gaseous NbF5(py), name: pentafluoro(pyridine)niobium | binary-encounter-Bethe (BEB) theory on Hartree-Fock orbitals with an ωB97M-V threshold (remark: not checked against measurements) | electron-impact total ionization cross section (TICS) at 100 eV: 18.0 Å² | electron-impact total ionization cross section (TICS) at 200 eV: 15.9 Å² | electron-impact total ionization cross section (TICS) at 500 eV: 10.2 Å² | electron-impact total ionization cross section (TICS) at 1000 eV: 6.40 Å²
gaseous AlBr3(NHMe2), name: tribromo(dimethylamine)aluminium | binary-encounter-Bethe (BEB) theory on G0W0 levels//ωB97X-D3(BJ) (remark: not checked against measurements) | electron-impact total ionization cross section (TICS) at 100 eV: 22.6 Å² | electron-impact total ionization cross section (TICS) at 200 eV: 17.1 Å² | electron-impact total ionization cross section (TICS) at 500 eV: 9.65 Å² | electron-impact total ionization cross section (TICS) at 1000 eV: 5.76 Å²
gaseous LaCl2(OEt), name: dichloro(ethoxo)lanthanum | binary-encounter-Bethe (BEB) theory on Hartree-Fock orbitals with an ωB97M-V threshold (remark: not checked against measurements) | electron-impact total ionization cross section (TICS) at 100 eV: 17.5 Å² | electron-impact total ionization cross section (TICS) at 200 eV: 13.9 Å² | electron-impact total ionization cross section (TICS) at 500 eV: 8.09 Å² | electron-impact total ionization cross section (TICS) at 1000 eV: 4.89 Å²